First-principles data

Task: estimate the B2GP-PLYP-D3(BJ)//ωB97X-D3(BJ) result for the gas-phase ion-pair formation e⁻ + TiCp(NMe2) → TiCp⁺ + NMe2⁻ + e⁻ (remark: not checked against measurements).
Answer: thermochemical threshold energy at 0 K 8.76 eV

Q: What does r2SCAN+rVV10 give for SiH4 on α-cristobalite SiO2 (101) with 4.9 OCH3 per square nanometre (molecular adsorbate, areal density 0.61 nm⁻²) (remark: not checked against measurements)?
A: The adsorption energy (negative if bound) is -0.25 eV.

Q: What does harmonic transition-state theory on RPBE//rev-vdW-DF2 give for the loss of one F atom from adsorbed SiF2 to the Ir(111) surface, leaving SiF* and F*?
A: The log10 of the forward rate constant in s⁻¹ (200 °C) is -2.0, the log10 of the forward rate constant in s⁻¹ (300 °C) is 0.5, the log10 of the forward rate constant in s⁻¹ (400 °C) is 2.3, the log10 of the backward rate constant in s⁻¹ (300 °C, per site at unit coverages) is 11.4 and the log10 of the reaction probability per collision from the gas (300 °C) is 0.0.

Task: estimate the PBE0-D3(BJ)/SMD//B3LYP-D4 result for the rupture of the Si–N linkage upon OH⁻ attack on Si(NH2)2F–NHSiH3 (a molecular model of silicon nitride) in aqueous media (1 further explicit water, etchant at 1 mol/L, associative path) (remark: this method missed its lab check; with so few waters the separated reactants lie too high, so the etchant seems too reactive; ωB97M-V's Si-N barriers are far below those from measured etch rates).
Answer: Gibbs energy barrier at 25 °C (largest rise from the reactants or any minimum reached first) 42.8 kJ/mol and log10 of the Eyring rate per bond in s⁻¹ (25 °C, 1 mol/L of etchant) 5.3

Q: What does r²SCAN give for Pca2₁ HfO2 with 3.12% Ba on cation sites, compensated by vacancies on 1.56% of O sites (single-domain (111) epitaxial film at +2% in-plane biaxial strain, single Hf31BaO63 SQS, 1 ∥ long axis, 3 ∥ polarization defined relative to the fluorite phase) (remark: not checked against measurements)?
A: The elastic constant C11 is 237 GPa, the elastic constant C22 is 354 GPa, the elastic constant C33 is 357 GPa, the elastic constant C23 is 102 GPa, the elastic constant C13 is 50 GPa and the elastic constant C12 is 79 GPa.

Q: What does PBEsol + Boltzmann transport with a constant mean free path give for LaRh3Ga2 (space group P6/mmm) (r2SCAN structure) (remark: not checked against measurements)?
A: The transverse orbital magnetoresistance Δρ/ρ (averaged over three axes, with field times mean free path at 100 T nm) is 1.4 %, the transverse orbital magnetoresistance Δρ/ρ (averaged over three axes, with field times mean free path at 1000 T nm) is 31 %, the longitudinal orbital magnetoresistance Δρ/ρ (averaged over three axes, with field times mean free path at 100 T nm) is 0.77 % and the longitudinal orbital magnetoresistance Δρ/ρ (averaged over three axes, with field times mean free path at 1000 T nm) is 12 %.

Task: estimate the CCSD(T)//ωB97X-D3(BJ) result for the electron-impact fragmentation of PtBr(CO)2 gas into the anion PtBr(CO)⁻ and the cation CO⁺ (remark: not checked against measurements).
Answer: thermochemical threshold energy at 0 K 11.25 eV

Task: estimate the LAK on r2SCAN geometries result for a Ga atom (bonded to 4 O at 1.82 to 1.88 Å) in amorphous 1:3:6 indium-gallium-zinc oxide (undefected host, quenched structure no. 1) (remark: such values missed their lab check; a learned potential made the glass).
Answer: quadrupole coupling C_Q of ⁷¹Ga -11.0 MHz

Task: estimate the PBEsol result for randomly placed Al vacancies in HfAl (space group Cmcm) (6.2 per 100 lattice sites, or 12% of the Al sites).
Answer: typical distance from Al to the nearest Al 2.58 Å, typical distance from Al to the nearest Hf 2.82 Å and typical distance from Hf to the nearest Hf 3.13 Å

Task: estimate the HSE06//r2SCAN+rVV10 result for a rearranged form of bare β-Si3N4(0001), after replacing 0.7 N per nm² by 3 Cl each (1.50 nm² cell) (remark: a rebuilt layer, which a real surface needn't reach).
Answer: highest occupied level of the slab's upper half (relative to vacuum) -7.14 eV and lowest unoccupied level of the slab's upper half (relative to vacuum) -3.10 eV

Task: estimate the BEEF-vdW on rescaled rev-vdW-DF2 geometries result for indium replacing one host atom in the outermost plane of the copper (100) surface (remark: the same calculation in rev-vdW-DF2 missed its lab check on pure metals).
Answer: substitution energy (In taken from gaseous InH3 minus 3/2 H2, Cu returned to solid Cu) -2.62 eV and segregation energy (from the like site 5.4 Å deep, negative if this site is favored) -0.93 eV

Task: estimate the r2SCAN with semicore states result for an In atom (bonded to 5 O at 2.07 to 2.18 Å) in non-crystalline In-Zn oxide of metal composition In:Zn = 1:1 (undefected host, quenched structure no. 3) (remark: such values missed their lab check, which had only other elements; a learned potential made the glass).
Answer: quadrupole coupling C_Q of ¹¹⁵In 304 MHz

Q: What does r²SCAN give for an O atom (bonded to 1 In, 2 Ga and 1 Zn; 3.16 Å from the defect) at an O vacancy holding one H (charge +1; as H on metal; the missing O was bonded to 2 In and 1 Ga; nearest metals In at 2.0 Å, In at 2.4 Å, Ga at 2.4 Å, Ga at 3.2 Å and Zn at 3.5 Å) in amorphous 3:1:2 indium-gallium-zinc oxide (remark: not checked against measurements; a learned potential made the glass; without the cell's charged background, about 0.2 eV higher per unit of positive charge; with the core hole its sign may differ)?
A: The initial-state O 1s binding-energy shift (relative to its element's mean in the defect-free film) is 0.04 eV and the initial-state O 1s binding-energy shift (relative to the same atom without the defect) is 0.30 eV.

Task: estimate the ωB97M(2)//PBE0-D3(BJ) result for the gas-phase reaction SeH(OtBu) → SeH(OH) + Me2C=CH2 (remark: not checked against measurements).
Answer: reaction enthalpy at 298 K 75.0 kJ/mol

Q: What does B2GP-PLYP-D3(BJ)//ωB97X-D3(BJ) give for the gas-phase dissociative ionization e⁻ + ZrCl2I → ZrClI + Cl⁺ + 2 e⁻ (remark: not checked against measurements)?
A: The thermochemical threshold energy at 0 K is 18.15 eV.

Q: What does CCSD(T)//ωB97X-D3(BJ) give for the reaction GaF2(OH)(g) → GaF(OH)(g) + F(g) (remark: not checked against measurements)?
A: The bond dissociation energy at 0 K is 5.35 eV.

Q: What does PBEsol + dilute-defect thermodynamics give for LuSi (space group Cmcm, No. 63) (Lu-rich by 0.2 at.%) (remark: the same calculation in r2SCAN missed its lab check on diffusion in compounds)?
A: The effective activation energy at 300 °C of diffusion by the Lu vacancy, formation plus migration (along c) is 6.29 eV, the effective activation energy at 300 °C of diffusion by the Si vacancy, formation plus migration (along c) is 1.26 eV, the effective activation energy at 300 °C of diffusion by the Lu antisite-vacancy pair, formation plus migration (along c) is 2.23 eV, the effective activation energy at 300 °C of diffusion by the divacancy, formation plus migration (along c) is 5.01 eV, the effective activation energy at 300 °C of diffusion by the Lu interstitial, formation plus migration (along c) is 5.79 eV and the effective activation energy at 300 °C of diffusion by the Si interstitial, formation plus migration (along c) is 5.98 eV.

Task: estimate the binary-encounter-Bethe (BEB) theory on Hartree-Fock orbitals with an ωB97M-V threshold result for gaseous Fe(C4H6) (name: (butadiene)iron) (remark: not checked against measurements; its ionization threshold is unsure; Hartree-Fock's electronic state may differ from DFT's).
Answer: total electron-impact ionization cross section at 50 eV 12.5 Å², total electron-impact ionization cross section at 70 eV 13.0 Å², total electron-impact ionization cross section at 100 eV 12.7 Å², total electron-impact ionization cross section at 200 eV 10.2 Å², total electron-impact ionization cross section at 500 eV 6.19 Å² and total electron-impact ionization cross section at 1000 eV 3.82 Å²

Task: estimate the r2SCAN+rVV10 result for the reaction Si-N + H2O → Si-OH + H-N of one molecule with one Si-N bond in amorphous SiBCN with 8 at.% H (Si28B24N54C8H10 model) (one typical scissile bond (1.72 Å), attack at Si bearing 3 N and 1 C, leaving-group N attached to 1 B and 2 Si at 108° and 117° to the scissile bond) (remark: this method missed its lab check on reaction energies; the glass is a bond-switching model; other bonds change too; this glass's gap and easiest reactions may be those of defects; the attacked bond doesn't fully break).
Answer: reaction energy (from the free gas and the empty glass, negative if favourable) 0.62 eV

Task: estimate the ωB97M-V//ωB97X-D3(BJ) result for the gas-phase dissociation YMe2(OH)⁻ → YMe(OH) + CH3⁻ (remark: not checked against measurements).
Answer: dissociation energy at 0 K 3.32 eV

Q: What does PBE0-D3(BJ) give for the gas-phase reaction SiBr3N(CH3)2 → SiBr3NCH3 + CH3?
A: The reaction enthalpy at 298 K is 352.1 kJ/mol and the reaction entropy at 298 K and 1 bar is 183 J/(mol K).

Task: estimate the HISS result for an N vacancy close to the interface between SiO2 and the underlying Si3N4 (3-coordinated site (all Si) in amorphous Si3N4, 1.8 Å away from interface 1) (remark: one site in one model; the defect moves or rebonds away from this site; the same calculation in HSE06 missed its lab check).
Answer: effective correlation energy U (charge 0) 0.10 eV

Q: What does ωB97M-V//r2SCAN+rVV10 give for the etch step *OH + *OH → *O + H2O(g) (H2O forming from OH and a neighbouring OH; once the site has reacted with 2 HBr) on bare (001) face of tetragonal-phase SrTiO3, terminated by a TiO2 plane (surface unit cell of 1.21 nm²) (remark: not checked against measurements; a better way to the gas may need less; the initial surface may have a lower form)?
A: The overall barrier (largest rise from any state to a later one, desorption included) is 2.22 eV.

Task: estimate the r²SCAN result for a W(110)/a-HfO2/W(110) sandwich structure with 6.2 additional oxygen atoms per square nanometre (IF2) (remark: one small model of the interface).
Answer: areal density of W-Hf bonds from electrode to oxide 0.9 per nm², mean length of W-Hf bonds from electrode to oxide 3.38 Å, areal density of W-O bonds from electrode to oxide 29.9 per nm² and mean length of W-O bonds from electrode to oxide 2.15 Å